DFT results

When a nanosheet of Bi2As2SeS3Te2 (on the lattice of Bi2Sb2SeS3Te2) is calculated with PBEsol (remark: doubtful), the electron affinity is 5.02 eV.